Calculated properties

PBEsol run on CoNiGa2 (space group P4/mmm), 2 + 2 superlattice finished: electronic DOS in a window of about ±0.4 eV centered on the Fermi energy = 0.541 states/eV per atom
r2SCAN run on Ti2Ta2Ru2Co3Ni3 (space group R3m, No. 160), 2:2 superlattice finished: electronic DOS in a window of about ±0.4 eV centered on the Fermi energy = 1.255 states/eV per atom
SCAN run on Hf2Sn (space group I4/mmm, No. 139) finished: electronic DOS in a window of about ±0.4 eV centered on the Fermi energy = 0.581 states/eV per atom
OFR2 run on Mo4Rh2CoNi (space group Pmm2, No. 25), 1:1 superlattice (remark: doubtful: the average over energy may be far from the value at the Fermi level itself, and can even change the other way) finished: electronic DOS in a window of about ±0.4 eV centered on the Fermi energy = 0.801 states/eV per atom
r2SCAN run on ZrTl3Cd3 (space group R3m), 2 + 2 superlattice finished: electronic DOS in a window of about ±0.4 eV centered on the Fermi energy = 0.397 states/eV per atom
rVV10 run on 1T-chromium ditelluride finished: electronic DOS in a window of about ±0.4 eV centered on the Fermi energy = 0.581 states/eV per atom, spin polarisation near the Fermi level = 45.81 %, maximum spin magnetic moment on a single atom = 2.739 μB, magnetocrystalline anisotropy energy per unit volume (positive values favor an easy axis) = -2.137 MJ/m³, local orbital moment on the most magnetic species = 0.005 μB
PBEsol+D3(BJ) run on BaCaHg2Ge2 (space group P-3m1, No. 164), 1:1 superlattice finished: electronic DOS in a window of about ±0.4 eV centered on the Fermi energy = 0.258 states/eV per atom
PBEsol+SOC run on Ru2Co2Cu2AlGa (space group P4mm, No. 99), 1:1 superlattice finished: electronic DOS in a window of about ±0.4 eV centered on the Fermi energy = 1.102 states/eV per atom, maximum spin magnetic moment on a single atom = 1.046 μB, maximum magnitude of the site-projected orbital moment = 0.066 μB